{"formula": "interstitial In near the interface of amorphous HfO2 on amorphous In3GaZn2O8", "case": "0.7 Å into the amorphous In3GaZn2O8 from interface 1, bonded to 5 O at charge +3, bonded to 1 Hf + 3 O + 1 Zn at charge +1", "xc": "TASK", "remark": "one site in one model; the same calculation in HSE06 missed its lab check", "effective U for charge state +2 [eV]": -0.76}
{"formula": "interstitial O near the interface of amorphous HfO2 on amorphous In2O3", "case": "3.1 Å into the amorphous HfO2 from interface 1, bonded to 3 Hf at charge 0, bonded to 3 Hf at charge -2", "xc": "r2SCAN meta-GGA", "remark": "one site in one model; includes a wider rearrangement of the stack; the defect moves or rebonds away from this site; not converged with the cell's size; its depth differs with its charge; the same calculation in HSE06 missed its lab check", "effective U for charge state -1 [eV]": -1.18}
{"formula": "O_i point defect near the interface of a-Al2O3 on a-InGa3Zn2O8", "case": "5.8 Å from interface 1 on the amorphous InGa3Zn2O8 side, 1 O neighbours at q = +2, 1 Ga, 2 In and 1 Zn neighbours at q = -2", "xc": "r2SCAN meta-GGA", "remark": "one site in one model; the defect moves or rebonds away from this site; the same calculation in HSE06 missed its lab check", "effective U for charge state +1 [eV]": 0.08}
{"formula": "an interstitial O2 molecule in amorphous In-Ga-Zn oxide (In:Ga:Zn = 3:1:1)", "case": "mean over sites beside voids", "xc": "HSE06 (relaxed in HSE06)", "remark": "a learned potential made the glass; not checked against measurements, and a related check on crystals missed", "effective U of the defect [eV]": 0.21}
{"formula": "nitrogen vacancy near the a-Al2O3/a-Si3N4 interface", "case": "3.1 Å from interface 2 in a-Si3N4, coordinated by 3 Si", "xc": "HSE06 hybrid DFT", "remark": "one site in one model; not converged with the cell's size; this method missed its lab check", "effective U for charge state 0 [eV]": -0.93}
{"formula": "C interstitial near the polar-face interfaces of SiO2 on 4H-SiC, model 3", "case": "0.6 Å into amorphous SiO2 from interface 2, C face (000-1) of 4H-SiC against SiO2, bonded to 1 C + 1 O at charge +2 and to 1 C + 1 H + 1 O + 1 Si at charge -2", "xc": "HSE06 hybrid DFT", "remark": "one site in one model; includes a wider rearrangement of the stack; this method missed its lab check", "effective U for charge state +1 [eV]": -0.65}
{"formula": "hydrogen at an interstitial site near the junction of monoclinic-phase ZrO2(001) and amorphous SiO2", "case": "d = 0.7 Å from interface 1 into a-SiO2, bonding: 1 O (q = +1), 1 Si (q = -1)", "xc": "HISS", "remark": "one site in one model; its depth differs with its charge; the same calculation in HSE06 missed its lab check", "effective U for charge state 0 [eV]": -4.26}
{"formula": "a Si vacancy near the interface of HfO2/SiO2 on Si(110)", "case": "2.7 Å into the Si from interface 4, the lower (110) face of Si against SiO2, at a site bonded to 4 Si", "xc": "HSE06 hybrid DFT", "remark": "one site in one model; a nearby site is lower; a lower state of another sort isn't counted; this method missed its lab check", "effective U for charge state -1 [eV]": 0.43}
{"formula": "Al on Si's site near the interface of SiO2 on the polar faces of Al0.25Ga0.75N", "case": "1.3 Å into the amorphous SiO2 from interface 2, the N face, (000-1), of Al0.25Ga0.75N against SiO2, at a site bonded to 1 N + 3 O", "xc": "TASK", "remark": "one site in one model; involves a charge at which the stack's own anions bond to each other; the same calculation in HSE06 missed its lab check", "effective U for charge state 0 [eV]": 0.19}
{"formula": "V_Ga near the interface of SiO2 with the (1-100) face of GaN", "case": "3.4 Å into the GaN from interface 2, site bonded to 4 N", "xc": "r2SCAN meta-GGA", "remark": "one site in one model; the defect moves or rebonds away from this site; a broken-symmetry spin state; the same calculation in HSE06 missed its lab check", "effective U for charge state +2 [eV]": -0.21, "effective U for charge state +1 [eV]": -0.12}
{"formula": "H interstitial near the o-Hf0.5Zr0.5O2(100)/a-Al2O3 interface", "case": "1.4 Å into the orthorhombic Hf0.5Zr0.5O2 from interface 1, bonded to 1 O + 1 Zr at charge +1, bonded to 2 Hf + 1 Zr at charge -2", "xc": "HSE06 hybrid DFT", "remark": "one site in one model; the H stays a proton, with its electrons on the stack's own atoms; this method missed its lab check", "effective U for charge state 0 [eV]": -2.64, "effective U for charge state -1 [eV]": 3.18}
{"formula": "N substituting for O near the interface of Al2O3 on Al0.25Ga0.75N(0001)", "case": "Ga-face (0001) Al0.25Ga0.75N against a-Al2O3, interface 1, 0.7 Å into the amorphous side, local environment 2 Al + 1 Ga", "xc": "r2SCAN meta-GGA", "remark": "one site in one model; the same calculation in HSE06 missed its lab check", "effective U for charge state +1 [eV]": 0.57, "effective U for charge state 0 [eV]": 1.29}
{"formula": "interstitial H near the interface of HfO2 on Si(001)", "case": "0.1 Å into the amorphous HfO2 from interface 2, the lower (001) face of Si against HfO2, bonded to 2 Si at charge +1, bonded to 1 Si at charge -1", "xc": "HISS", "remark": "one site in one model; its rebonding leaves an atom further out short of a bond; the same calculation in HSE06 missed its lab check", "effective U for charge state 0 [eV]": -0.54}
{"formula": "vacant Ge site near the interface between a SiO2 layer and the underlying Si0.5Ge0.5(001) held at the in-plane lattice constant of Si", "case": "3.3 Å into Si0.5Ge0.5 from interface no. 2, site having 2 Ge and 2 Si atoms as bonding partners", "xc": "r2SCAN meta-GGA", "remark": "one site in one model; a nearby site is lower; a lower state of another sort isn't counted; includes a wider rearrangement of the stack; its rebonding leaves an atom further out short of a bond; not converged with the cell's size; the same calculation in HSE06 missed its lab check", "effective U for charge state -1 [eV]": 1.22}
{"formula": "N on O's site near the interface of amorphous HfO2 on amorphous InGaZn4O7", "case": "2.8 Å into the amorphous HfO2 from interface 2, at a site bonded to 3 Hf + 1 Zn", "xc": "r2SCAN meta-GGA", "remark": "one site in one model; includes a wider rearrangement of the stack; not converged with the cell's size; the same calculation in HSE06 missed its lab check", "effective U for charge state +4 [eV]": -0.01, "effective U for charge state +3 [eV]": -0.43, "effective U for charge state +2 [eV]": 0.34, "effective U for charge state +1 [eV]": 0.34, "effective U for charge state 0 [eV]": -0.37}
{"formula": "interstitial molecular O2 in amorphous gallium zinc oxide (Ga:Zn = 1:2)", "case": "void-adjacent site where it sits as triplet O2 in charge state 0, one O not bonded to any metal, the other bonded to Zn at 2.49 Å", "xc": "HSE06 hybrid DFT", "remark": "a learned potential made the glass; not checked against measurements, and a related check on crystals missed; one site in one model", "effective U of the defect [eV]": 0.10}
{"formula": "As vacancy near the interface of pseudomorphic In0.5Ga0.5P on GaAs(001)", "case": "2.1 Å into the GaAs from interface 1, site bonded to 4 Ga", "xc": "HISS", "remark": "one site in one model; the defect moves or rebonds away from this site; includes a wider rearrangement of the stack; not converged with the cell's size; the same calculation in HSE06 missed its lab check", "effective U for charge state -2 [eV]": -0.67}
{"formula": "oxygen vacancy near the a-La2O3/a-HfO2 interface", "case": "5.2 Å from interface 2 in a-HfO2, coordinated by 3 Hf", "xc": "HISS", "remark": "one site in one model; includes a wider rearrangement of the stack; not converged with the cell's size; a lower structure may be missing; the same calculation in HSE06 missed its lab check", "effective U for charge state +1 [eV]": -0.49}
{"formula": "O_i point defect near the interface of a-La2O3 on a-SiO2", "case": "2.0 Å into the amorphous SiO2 from interface 1, bonded to 1 La + 1 O + 1 Si at charge 0, bonded to 2 Si at charge -2", "xc": "TASK", "remark": "one site in one model; includes a wider rearrangement of the stack; the defect moves or rebonds away from this site; not converged with the cell's size; its depth differs with its charge; the same calculation in HSE06 missed its lab check", "effective U for charge state -1 [eV]": -2.16}
{"formula": "Zn on Al's site near the interface of amorphous Al2O3 on amorphous InGaZn4O7", "case": "1.9 Å into the amorphous Al2O3 from interface 2, at a site bonded to 5 O", "xc": "HISS", "remark": "one site in one model; involves a charge at which the stack's own anions bond to each other; not converged with the cell's size; the same calculation in HSE06 missed its lab check", "effective U for charge state 0 [eV]": -1.15}
{"formula": "V_O near the a-Al2O3/bixbyite-In2O3(001) interface", "case": "bixbyite In2O3, 7.2 Å from interface 2, In CN = 4", "xc": "TASK", "remark": "one site in one model; the same calculation in HSE06 missed its lab check", "effective U for charge state +1 [eV]": -0.06}
{"formula": "single Si vacancy in the near-interface region of SiO2 on (111)-oriented Si", "case": "0.7 Å on the Si side of interface 2, site with 1 O and 3 Si bonded neighbours", "xc": "HISS", "remark": "one site in one model; a nearby site is lower; a lower state of another sort isn't counted; the defect moves or rebonds away from this site; not converged with the cell's size; the same calculation in HSE06 missed its lab check", "effective U for charge state +1 [eV]": 0.74}
{"formula": "N on O's site near the interface of SiO2 on Si3N4", "case": "0.3 Å into the amorphous SiO2 from interface 2, at a site bonded to 2 Si", "xc": "TASK", "remark": "one site in one model; the same calculation in HSE06 missed its lab check", "effective U for charge state 0 [eV]": 2.23}
{"formula": "V_Ga near the interface of HfO2 with the (0001) face of GaN", "case": "4.2 Å deep in GaN from interface 2, the N-polar (000-1) face of GaN in contact with HfO2, 4-fold N coordinated", "xc": "HISS", "remark": "one site in one model; the defect moves or rebonds away from this site; the same calculation in HSE06 missed its lab check", "effective U for charge state +1 [eV]": -1.27, "effective U for charge state 0 [eV]": 0.72}